hafnium(IV) oxide (HfO₂) in Pca2₁, Al_Hf / r2SCAN with HSE06 band edges (remark: this method missed its lab check on levels) / zero-phonon transition energy for electron capture by the q = 0 defect: 5.03 eV / Franck-Condon shift dFC for capture of an electron by a center of charge 0: 1.24 eV / ⟨ħω⟩ (e⁻ capture, initial q = 0): 54 meV / Huang–Rhys factor S (lower bound, electron capture, q = 0): 23.0 / classical barrier for nonradiative electron capture in the 0 charge state: 2.88 eV / emission FWHM at 300 K for electron capture in charge state 0: 0.69 eV
gas-phase abstraction Mo((CH3)3CN)2(N(CH3)2)2 + H → Mo(CH3C(CH2)(CH3)N)((CH3)3CN)(N(CH3)2)2 + H2 / PBE0-D3(BJ)//ωB97X-D3(BJ) (remark: the same calculation in ωB97M-V missed its lab check on transition metals' reaction enthalpies; a species has a lower, rearranged form) / ΔH_rxn at 298 K: -0.6 kJ/mol
Al1 Ge1 Y1 in Cmcm, r2SCAN structure, axes a < c < b / HSE06 + Boltzmann transport with a constant mean free path (remark: the same calculation in r2SCAN missed its lab check; a component's sign depends on the scattering that is assumed; so anisotropic that a polycrystal's value can lie far from the mean) / ordinary low-field Hall coefficient RH for B ∥ a at 295 K (negative for electrons): 0.833 ×10⁻¹⁰ m³/C / initial slope dρ_H/dB of the ordinary Hall resistivity for B ∥ b at 295 K (negative if electron-like): 0.244 ×10⁻¹⁰ m³/C / low-field ordinary Hall coeff. (295 K, B ∥ c, n-type negative): 11.1 ×10⁻¹⁰ m³/C / ordinary RH at 295 K (low-field limit, directional average, negative if electron-like): 4.07 ×10⁻¹⁰ m³/C
reaction AlH(N(CH3)2)2* → Al(N(CH3)2)2* + H* on Al/Co-terminated CoAl(110) / rev-vdW-DF2 / Al-H bond length in the transition state (breaking bond): 2.44 Å / imaginary frequency of the transition state (magnitude, rigid slab): 500 1/cm / total net Bader charge of the adsorbed species in the TS geometry: 0.00 e / ΔZPE‡ (forward): -0.08 eV
gas-phase dissociation Me2CO → CH3CO + CH3, parent molecule: acetone / CCSD(T)//ωB97X-D3(BJ) (remark: not checked against measurements) / bond dissociation energy (BDE) at 0 K: 3.56 eV
amorphous InGaZnO_x (In/Ga/Zn molar ratio 2/3/1), H atom (neighbours Ga at 1.58 Å (which has 2 O), In at 2.17 Å (5 O); nearest O at 2.40 and 2.66 Å) at an O vacancy holding two H (charge 0; as two H on metals; the missing O was bonded to 2 In, 1 Ga and 1 Zn; nearest metals In at 1.8 Å, Ga at 2.1 Å, Zn at 2.4 Å, In at 2.4 Å and In at 3.4 Å) / LAK on r2SCAN geometries (remark: such values missed their lab check, which had only other elements; a learned potential made the glass) / quadrupolar coupling C_Q(²H): 0.086 MHz / asymmetry parameter η of the electric field gradient tensor: 0.07
F on O's site in amorphous InGaZnO4 of low density (5.24 g/cm³), at an O site originally bonded to Ga at 1.84 Å, Ga at 1.84 Å, Zn at 2.04 Å / HSE06 (relaxed in HSE06) (remark: a learned potential made the glass; not checked against measurements; one site in one model) / ΔE_rxn of O vacancy filling (½F₂ reference, charge 0 → +1, EF = EC, negative when favored): -3.68 eV / ΔE_rxn of O vacancy filling (½F₂ reference, charge +2 → +1, EF = EC, negative when favored): -4.70 eV
α-cristobalite SiO₂(101) with a single-silanol density of 4.9 nm⁻², band of the O-H stretch of weakly hydrogen-bonded OH bonded to Si (2 modes per cell) at the reacting site before the step O-H* + Mo(NtBu)2(NMe2)2 → O-Mo(NtBu)2(NMe2)* + HNMe2, 1.6 nm² cell / PBEsol (remark: such values missed their lab check in r2SCAN+rVV10) / harmonic vibrational frequency (intensity-weighted average): 3492 1/cm
4H-carborundum, nearest-neighbor Vac_Si–Vac_Si pair, on the quasi-cubic site of Si and the quasi-cubic site of Si, net spin 2 μB at charge 0 and 3 μB at charge -1 / DD-r2SCAN (remark: the same atoms are lower as another defect; the spin is unsure; may be a broken-symmetry spin state; such barriers missed their lab check, and real ones can be far lower) / Marcus barrier for valence-band hole capture by the -1 charge state: 1.22 eV
substitutional nitrogen impurity (N_O) in amorphous In-Ga-Zn-O of composition In:Ga:Zn = 3:1:1, at an O site originally bonded to In at 2.12 Å, In at 2.24 Å, In at 2.34 Å, In at 2.37 Å / r2SCAN (remark: a learned potential made the glass; not checked against measurements, and a related check on crystals missed; one site in one model) / ΔE_rxn of O vacancy filling (½N₂ reference, charge 0 → -1, EF = EC, negative when favored): 0.85 eV / ΔE_rxn of O vacancy filling (½N₂ reference, charge +2 → -1, EF = EC, negative when favored): 2.10 eV
Ni(111) with adsorbed CHCHCCHC / rev-vdW-DF2 / sum of net atomic Bader charges over the adsorbate: -1.03 e / ΔΦ upon adsorption (1 adsorbate per 0.85 nm²): -0.65 eV / top harmonic vibrational frequency of the adsorbed species: 2988 1/cm
single Mo atom adsorbed on clean TiN(100) / r2SCAN+rVV10 (remark: the program warned about an electronic state; functionals disagree on its spin) / closest N separation at the energetically most favourable adsorption site: 1.91 Å / vertical adatom height in the most favourable adsorption site, referenced to the clean surface's outermost atom: 1.76 Å / Bader charge at the most stable site: -0.14 e / magnitude of the Hirshfeld atomic spin population N↑ − N↓ of the adatom at the minimum-energy site: 1.67 Bohr magnetons